{"compound": "FeNF2", "space_group": "C2/m", "method": "r2SCAN+U+rVV10", "me* [m₀]": 13.00}
{"compound": "Ca3Zn4Ga4", "space_group": "Immm", "method": "r2SCAN meta-GGA", "ratio of absorption cross-section to particle volume for a small sphere suspended in water at wavelengths of 400 to 700 nm [μm²/μm³]": 24, "ratio of absorption cross-section to particle volume for a small sphere suspended in water at wavelengths of 700 to 1350 nm [μm²/μm³]": 5.4}
{"compound": "ScZrIrCu", "space_group": "F-43m", "method": "r2SCAN meta-GGA", "Sc–Cu nearest-neighbor distance [angstrom]": 2.82, "Sc–Ir nearest-neighbor distance [angstrom]": 2.82, "Zr–Ir nearest-neighbor distance [angstrom]": 2.82}
{"compound": "MgTi2S4", "space_group": "C2/m", "method": "HSE06 hybrid DFT", "computed Eg (direct) [eV]": 1.16}
{"compound": "Zr2MnRu", "space_group": "Fm-3m", "method": "r2SCAN with spin–orbit coupling", "μ_orb of Zr (spins ∥ a) [Bohr magnetons]": -0.014, "μ_orb of Mn (spins ∥ a) [Bohr magnetons]": 0.005, "μ_orb of Ru (spins ∥ a) [Bohr magnetons]": 0.018}
{"compound": "Co4NiRhIr2", "space_group": "P4/mmm", "method": "r2SCAN meta-GGA", "bare conduction-electron plasma energy Ep [eV]": 5.88, "lowest principal unscreened plasma frequency [eV]": 5.35, "lowest plasmon frequency [eV]": 21.82, "negative of the ratio of the real to the imaginary part of the permittivity at 633 nm": 0.44, "solar-weighted absorptance of an optically thick sample [%]": 29, "luminous transmittance of a 10 nm thick film [%]": 16}
{"compound": "Mg(NO3)2·2H2O", "space_group": "P2_1/c", "method": "r2SCAN+rVV10", "average Bader volume of Mg [Å³]": 4.7, "average Bader volume of N [Å³]": 5.5, "average Bader volume of H [Å³]": 1.9, "average Bader volume of O [Å³]": 14.8}
{"compound": "Cd5V3O(PO4)6", "space_group": "C2/c", "method": "r2SCAN+U", "convex hull distance ΔE_hull [meV atom⁻¹]": 0.0, "ρ [g/cc]": 4.59}
{"compound": "Na3MoO4(IO3)", "space_group": "P-1", "method": "r2SCAN meta-GGA", "volume [Å3/atom]": 15}
{"compound": "SrSbO2Cl", "space_group": "Cmcm", "method": "r2SCAN meta-GGA", "EFG tensor eigenvalue Vzz for Sr [×10²¹ V/m²]": 1.26, "asymmetry parameter of the electric field gradient at Sr": 0.02, "Sr quadrupolar coupling magnitude [MHz]": 9.31, "maximum strontium nuclear quadrupole resonance (NQR) frequency [MHz]": 1.55, "EFG tensor eigenvalue Vzz for Sb [×10²¹ V/m²]": -30.8, "asymmetry parameter of the electric field gradient at Sb": 0.22}
{"compound": "RbNa2PdO2", "space_group": "Pnnm", "method": "HSE06 hybrid DFT", "computed Eg [eV]": 1.8}
{"compound": "HfTa5B4", "space_group": "P4/m", "method": "r2SCAN meta-GGA", "ε″ (interband, 0.5 eV)": 46, "ε″ (interband, 0.75 eV)": 36, "ε″ (interband, 1 eV)": 28, "ε″ (interband, 1.25 eV)": 20, "ε″ (interband, 1.5 eV)": 17, "ε″ (interband, 2 eV)": 21}
{"compound": "CaYNb2O7", "space_group": "Imma", "method": "r2SCAN meta-GGA", "volume [Å3/atom]": 13}
{"compound": "ullmannite-type IrSbSe", "space_group": "P213", "method": "r2SCAN shifted to the HSE06 gap", "static index of refraction (electronic only)": 3.82, "electronic dielectric constant": 14.6, "n at 589 nm": 4.85, "optical absorption edge at 1 μm⁻¹ (direct transitions only) [eV]": 2.07, "computed onset energy in excess of the band gap Eg [eV]": 0.16, "optical absorption edge at 10 μm⁻¹ (direct transitions only) [eV]": 2.21}
{"compound": "NaCu2RuCl8", "space_group": "P-1", "method": "r2SCAN+U+rVV10", "Cu–Cl nearest-neighbor distance [angstrom]": 2.24, "Ru–Cl nearest-neighbor distance [angstrom]": 2.29, "Na–Cl nearest-neighbor distance [angstrom]": 2.74}
{"compound": "CeRhTe", "space_group": "F-43m", "method": "r2SCAN meta-GGA", "average QTAIM charge of Ce [e]": 1.45, "average QTAIM charge of Rh [e]": -0.77, "average QTAIM charge of Te [e]": -0.68}
{"compound": "Zr3CoIr", "space_group": "C2/m", "method": "r2SCAN meta-GGA", "EFG tensor eigenvalue Vzz for Co [×10²¹ V/m²]": 4.66, "asymmetry parameter of the electric field gradient at Co": 0.27, "Co quadrupolar coupling magnitude [MHz]": 47.4, "maximum cobalt nuclear quadrupole resonance (NQR) frequency [MHz]": 10.1}
{"compound": "Nb3Mo2Ru", "space_group": "P4/mmm", "method": "r2SCAN meta-GGA", "real dielectric function ε1(633 nm)": -5.7, "absorptive part ε2 of the complex permittivity for 633 nm light": 36}
{"compound": "Sr2WMoO6", "space_group": "P2_1/c", "method": "r2SCAN+U", "formation enthalpy [eV per atom]": -2.7}
{"compound": "BaAu11Sn", "space_group": "C2/m", "method": "r2SCAN meta-GGA", "average Bader volume of Ba [Å³]": 23.9, "average Bader volume of Au [Å³]": 20.2, "average Bader volume of Sn [Å³]": 17.5}
{"compound": "BaGaUO5", "space_group": "C2/c", "method": "r2SCAN+U", "number of 6d electrons per uranium atom in filled states": 1.6, "band center ε_6d − E_VBM of occupied U states [eV]": -3.83, "number of 5f electrons per uranium atom in filled states": 2.5, "band center ε_5f − E_VBM of occupied U states [eV]": -1.53, "number of 2p electrons per oxygen atom in filled states": 4.8, "band center ε_2p − E_VBM of occupied O states [eV]": -2.78}
{"compound": "K3PuI6", "space_group": "P21/c", "method": "r2SCAN+U", "VBM offset between the two spin channels [eV]": 0.38, "CBM offset between the two spin channels [eV]": 1.74}
{"compound": "TaNiRuPd", "space_group": "Pmmm", "method": "r2SCAN meta-GGA", "average interband ε₂ between 800 and 2500 nm": 33}
{"compound": "AgNiF5", "space_group": "C2/c", "method": "r2SCAN+U", "elastic modulus c11 [GPa]": 126, "elastic modulus c12 [GPa]": -8.5, "elastic modulus c13 [GPa]": 33.2, "elastic modulus c22 [GPa]": 126, "elastic modulus c23 [GPa]": -8.1, "elastic modulus c33 [GPa]": 107}
{"compound": "RaCrS3", "space_group": "P6_3/mmc", "method": "r2SCAN meta-GGA", "plasma frequency ωp [eV]": 1.07, "rms band velocity at the Fermi level [×10⁵ m/s]": 1.02, "ρ0 × λ [×10⁻¹⁶ Ω m²]": 51.5, "smallest intraband plasma frequency [eV]": 0.87, "plasma frequency along the direction where it is highest [eV]": 1.16, "product of resistivity and electron mean free path along the most favourable axis [×10⁻¹⁶ Ω m²]": 46.8}
{"compound": "CaPd3P2", "space_group": "C2/m", "method": "r2SCAN meta-GGA", "plasma frequency ωp [eV]": 2.57, "rms band velocity at the Fermi level [×10⁵ m/s]": 3.32, "ρ0 × λ [×10⁻¹⁶ Ω m²]": 26.3, "smallest intraband plasma frequency [eV]": 2.00, "plasma frequency along the direction where it is highest [eV]": 3.19, "product of resistivity and electron mean free path along the most favourable axis [×10⁻¹⁶ Ω m²]": 18.6}
{"compound": "K3SiH7", "space_group": "C2/m", "method": "r2SCAN shifted to the HSE06 gap", "static index of refraction (electronic only)": 1.68, "electronic dielectric constant": 2.84, "n at 589 nm": 1.72, "long-wavelength birefringence": 0.013, "double refraction for 589 nm light": 0.016, "Abbe number (νd)": 24}
{"compound": "MgCoCl4", "space_group": "P2/m", "method": "r2SCAN+U+rVV10", "magnetic moment [μB per atom]": 0.0}
{"compound": "Cs4IO5", "space_group": "I4", "method": "r2SCAN+rVV10", "I–O nearest-neighbor distance [angstrom]": 1.84, "Cs–O nearest-neighbor distance [angstrom]": 2.94}
{"compound": "Ru3S8", "space_group": "R-3", "method": "r2SCAN meta-GGA", "ε″ (interband, 0.5 eV)": 11, "ε″ (interband, 0.75 eV)": 4.3, "ε″ (interband, 1 eV)": 5.2, "ε″ (interband, 1.25 eV)": 8.5, "ε″ (interband, 1.5 eV)": 4.8, "ε″ (interband, 2 eV)": 5.7}
{"compound": "BaV(SO4)2", "space_group": "R-3", "method": "r2SCAN+U shifted to the HSE06 gap", "refractive index at 589 nm (E ⊥ c)": 1.72, "n (E ∥ c, λ = 589 nm)": 1.69}
{"compound": "(CH3NH3)2AgRuCl6", "space_group": "P-1", "method": "r2SCAN+rVV10", "mh at 16° to [100] [m₀]": 6.0, "effective mass of holes at 18° to the ab-plane normal [m₀]": 8.4, "effective hole mass along a direction 11 degrees from the crystallographic b axis [m₀]": 11}